crystal; case; theory; closest Sn···Sn contact within the cluster [angstrom]; distance to the nearest surface Se atom [angstrom]; cluster net charge from Bader analysis [e]; net spin magnetisation of the cluster by Hirshfeld partitioning [μ_B]; binding energy of the cluster to the surface, relative to the free cluster in the same frozen geometry (positive if bound) [eV]
Sn2 cluster adsorbed on monolayer MoSe2; lowest in energy among the flat-lying isomers; r²SCAN+rVV10; 2.81; 2.69; 0.33; 0.0; 1.27